DFT results

When Y4AuAsSe2 (P-1) is calculated with r²SCAN, the density is 6.615 g/cm^3, the avg. NN distance r_NN is 2.890 Å, the a is 8.117 Å, the b is 8.217 Å and the c-axis length is 8.253 Å. We ran PBEsol on ruthenium gallium germanide (Ru₃GaGe₂) (P6/mmm, hexagonal) and found that its density is 8.759 g/cm^3, its avg. NN distance r_NN is 2.536 Å, its a is 5.365 Å, its c-axis length is 3.942 Å and its ⟨d⟩ from the Ru site to its 10 NNs is 2.612 Å. When LaCr2Ga2 (I4/mmm) is calculated with PBEsol, the density is 6.793 g/cm^3, the avg. NN distance r_NN is 2.682 Å, the a is 3.981 Å, the c-axis length is 11.80 Å and the ⟨d⟩ from the La site to its 8 NNs is 3.106 Å. We ran r²SCAN on cobalt platinum iridium silicide (CoPtIr₂Si₄) (Pm, monoclinic) and found that its density is 11.29 g/cm^3, its avg. NN distance r_NN is 2.357 Å, its a is 5.413 Å, its b is 3.356 Å, its c-axis length is 6.082 Å and its lattice angle β of the conventional cell is 90.39 deg. We ran r²SCAN on scandium oxide (ScO₂) (P4₂/mnm, tetragonal) and found that its density is 3.376 g/cm^3, its avg. NN distance r_NN is 2.073 Å, its a is 4.851 Å, its c-axis length is 3.218 Å and its min. NN distance for Sc is 2.073 Å. When VMnFeMg (F-43m) is calculated with PBEsol (remark: doubtful), the density is 6.191 g/cm^3, the avg. NN distance r_NN is 2.531 Å, the a is 5.844 Å and the ⟨d⟩ from the Mg site to its 8 NNs is 2.531 Å. When NiCu4Ag4 (I4/mmm) is calculated with r²SCAN, the density is 9.846 g/cm^3, the avg. NN distance r_NN is 2.615 Å, the a is 8.219 Å, the c-axis length is 3.717 Å and the ⟨d⟩ from the Ni site to its 12 NNs is 2.727 Å. When hafnium zirconium platinum telluride (HfZrPtTe₆) (Cm, monoclinic) is calculated with r2SCAN+rVV10, the density is 7.653 g/cm^3, the avg. NN distance r_NN is 2.759 Å, the a is 15.37 Å, the b is 3.988 Å, the c-axis length is 9.161 Å and the lattice angle β of the conventional cell is 108.1 deg. We ran PBEsol on lutetium scandium phosphide (LuScP₂) (R3̄m, rhombohedral) and found that its density is 6.099 g/cm^3, its avg. NN distance r_NN is 2.661 Å, its a is 3.787 Å, its c-axis length is 18.54 Å and its ⟨d⟩ from the Lu site to its 6 NNs is 2.710 Å. We ran rVV10 on C₁₈H₁₉I₂FeN₆O₃S₂ (Cc, monoclinic) and found that its density is 2.082 g/cm^3, its avg. NN distance r_NN is 1.228 Å, its a is 8.666 Å, its b is 23.93 Å, its c-axis length is 11.41 Å and its lattice angle β of the conventional cell is 92.10 deg. When Ag2Te3 (Fdd2) is calculated with PBEsol, the density is 6.906 g/cm^3, the avg. NN distance r_NN is 2.770 Å, the a is 13.76 Å and the mean distance between the Te site and its first-shell neighbors is 2.809 Å. We ran PBEsol on CoPd₃Ni intermetallic (Cm, monoclinic) and found that its density is 11.10 g/cm^3, its avg. NN distance r_NN is 2.589 Å, its a is 8.331 Å, its b is 3.728 Å, its c-axis length is 5.862 Å and its lattice angle β of the conventional cell is 134.1 deg. When Rh₄Fe intermetallic (R3̄m, rhombohedral) is calculated with PBEsol, the density is 11.82 g/cm^3, the avg. NN distance r_NN is 2.604 Å, the a is 2.659 Å, the c-axis length is 32.19 Å and the ⟨d⟩ from the Fe site to its 12 NNs is 2.613 Å. When gallium zinc nitride (Ga₂ZnN) (Cmcm, orthorhombic) is calculated with r²SCAN, the density is 6.756 g/cm^3, the avg. NN distance r_NN is 2.164 Å, the a is 3.012 Å, the b is 15.05 Å, the c-axis length is 4.748 Å and the mean distance between the Ga site and its first-shell neighbors is 2.221 Å. We ran r²SCAN on AgGe2P3 (Cc) and found that its density is 4.595 g/cm^3, its avg. NN distance r_NN is 2.334 Å, its a is 6.712 Å, its b is 11.74 Å, its c-axis length is 6.685 Å and its lattice angle β of the conventional cell is 108.2 deg. When BeAu2SiTeSe3 (P1) is calculated with PBEsol, the density is 7.266 g/cm^3, the avg. NN distance r_NN is 2.349 Å, the a is 5.879 Å, the b is 5.892 Å, the c-axis length is 6.574 Å and the ⟨d⟩ from the Au site to its 4 NNs is 2.682 Å.